Calculated properties

At the r2SCAN level, amorphous tin-zinc oxide with a cation ratio of Sn:Zn = 1:2 (remark: a learned potential made the glass; not checked against measurements) shows a fraction of oxygen atoms in 2-fold coordination of 1 %, a fraction of oxygen atoms in 3-fold coordination of 44 %, a fraction of oxygen atoms in 4-fold coordination of 54 % and a fraction of oxygen atoms in 5-fold coordination of 1 %.